When TbNi2B2C (space group I4/mmm) is calculated with PBEsol, the total magnetic moment per atom is 1.0 Bohr magnetons per atom.

When WSe3 (space group P6/mmm) is calculated with PBE, the density of states within about 0.4 eV of the Fermi energy is 0.734 states/eV per atom.

We ran PET-OMAD-S (machine-learned potential) on GaAlP2 (space group P-4m2) ((001) in-plane biaxial strain of -1%) and found that its strain energy E_s is 1.518 meV per atom and its half-trace of the in-plane stress tensor (compression negative) is -1.211 GPa.

When K2TaNbO6 (space group P4mm) is calculated with SevenNet-0+D3(BJ) (machine-learned potential), the ΔE_f is -2.7 eV per atom.

We ran PBE on Sc2Ni3C6 (space group Cmmm) and found that its total magnetic moment per atom is 0.0 Bohr magnetons per atom.

We ran r²SCAN on CoNi2B3 (space group Amm2) and found that its ΔE_f is -0.3 eV per atom.

We ran PBE on PtAu (space group P4/mmm) and found that its bulk modulus B_0 is 189 GPa.

We ran PBEsol on Ba3Au2 (space group R-3) (2 GPa) and found that its volume change is -7.087 %.